Calculated properties

| compound | symmetry | functional | remark | formation energy [eV/atom] |
|---|---|---|---|---|
| TaOsP | P-62m | r2SCAN | - | -0.56 |
| LiCd2GaTe4 | I-42m | SevenNet-0 (machine-learned potential) | - | -0.57 |
| Ca3PtO4 | I4/mmm | MACE-MPA-0 (machine-learned potential) | - | -2.30 |
| In3As2Sb | P3m1 | r²SCAN+D3(BJ) | doubtful: it includes the strain energy of another functional's geometry | -0.29 |